First-principles data

At the HSE06 on r2SCAN geometries level, an In atom (bonded to 5 O at 2.09 to 2.20 Å) in InGaZnO4 (amorphous, quench rate = 270 K/ps) (defect-free, quenched sample 6) (remark: such values missed their lab check, which had only other elements; a learned potential made the glass) shows a C_Q(¹¹⁵In) of 183 MHz.